Calculated properties

According to CHGNet 0.3.0 (machine-learned potential), face-centered cubic hafnium has a modulus of rigidity (Hill average) of 10.31 GPa, a VRH-averaged elastic modulus E of 30.02 GPa, a single-crystal elastic constant C11 of 115.0 GPa, a single-crystal elastic constant C12 of 110.2 GPa, a single-crystal elastic constant C44 of 24.15 GPa and a VRH Poisson's ratio of 0.455. When Hf (P63/mmc) is measured, the shear modulus is 56 GPa (293 K) and the Poisson's ratio is 0.3 (polycrystal, 97% Hf, 2.8% Zr). When Hf (hcp, P63/mmc) is measured, the Young's modulus is 141 GPa.

At the r2SCAN meta-GGA level, KMgBiH6 (space group P3m1) shows a modulus of rigidity (Hill average) of 6.69 GPa, a VRH-averaged elastic modulus E of 16.45 GPa, a single-crystal elastic constant C11 of 19.48 GPa, a single-crystal elastic constant C12 of 5.19 GPa and a single-crystal elastic constant C13 of 4.70 GPa.

According to GGA-PBEsol, Ga<sub>3</sub>P<sub>2</sub>As (space group Imm2) has a modulus of rigidity (Hill average) of 49.79 GPa, a VRH-averaged elastic modulus E of 123.6 GPa, a VRH Poisson's ratio of 0.242, a Vickers hardness predicted by an empirical model of 7.518 GPa and an isotropic aggregate V<sub>P</sub> of 5.646 km/s.

At the GGA-PBEsol level, Li<sub>2</sub>MnF<sub>4</sub> (space group Cmmm) shows a modulus of rigidity (Hill average) of 22.42 GPa, a VRH-averaged elastic modulus E of 60.56 GPa and a largest atomic spin magnetic moment of 4.547 Bohr magnetons.